{"compound": "FeOsO4", "space_group": "C2/m", "method": "r2SCAN+U", "spin polarisation of the current along its most favourable direction [%]": 0.0, "maximum altermagnetic splitting ΔE_max [eV]": 0.00, "average altermagnetic (AM) splitting of opposite-spin bands [eV]": 0.000}
{"compound": "LiFeO2", "space_group": "P6222", "method": "r2SCAN+U", "E_form [eV per atom]": -1.79, "measured": "LiFeO2 (cubic, Fm-3m): formation enthalpy -769 kJ/mol, or -1.993 eV/atom (298 K)"}
{"compound": "ordered Hf0.5Zr0.5B4", "space_group": "Amm2", "method": "r²SCAN", "shear modulus [GPa]": 242, "E-modulus [GPa]": 546}
{"compound": "TiRuIrO6", "space_group": "P42nm", "method": "r²SCAN", "average volume per atom [A^3/atom]": 10.6}